Calculated properties

ordered Mg0.5Cd0.5S [R3m], -0.75% (0001) biaxial strain by r2SCAN meta-GGA → calculated minimum direct energy gap 2.422 eV
SnPd3Se5 [R3] by r2SCAN meta-GGA (remark: without LO-TO splitting) → maximum zone-center phonon frequency (no LO-TO splitting) 207 cm-1